Computed values

compound; space group; case; functional; result
Sn3NiBa; Pmn21; -; r2SCAN; calculated band gap with spin-orbit coupling 0.00 eV
Ga3AgY3; C2/m; -; r2SCAN; "interband ε2 (3 eV) 8.4; interband ε2 (5 eV) 9.7"
BaPd4P2; P42/mnm; -; r2SCAN; "field gradient Vzz (Ba) 13.7 ×10²¹ V/m²; field gradient's asymmetry (Ba) 0.15; quadrupole coupling size (Ba) 78.3 MHz; highest NQR line (Ba) 39.3 MHz; field gradient Vzz (P) -5.21 ×10²¹ V/m²; field gradient's asymmetry (P) 0.42"
beta-MoMgO4; -; -; r2SCAN; distance to the next valence band 0.01 eV
Ir2FeY2; Immm; 193Ir Mössbauer spectrum; r2SCAN; isomer shift against Ir metal (Ir) 1.90 mm/s
Sn2TlBr5; I4/mcm; -; r2SCAN+rVV10; "elastic constant (C11) 33.8 GPa; elastic constant (C12) 15.6 GPa; elastic constant (C13) 11.3 GPa; elastic constant (C33) 28.4 GPa; elastic constant (C44) 10.7 GPa; elastic constant (C66) 16.3 GPa"
NpCl2F5; P-1; -; r2SCAN+rVV10; "electrons per atom (filled shells, F 2p) 5.3; band centre from the valence band top (filled shells, F 2p) -4.77 eV"
VFe4Ga; Cmmm; -; r2SCAN; "quadrupole coupling size (Ga) 5.68 MHz; highest NQR line (Ga) 2.89 MHz"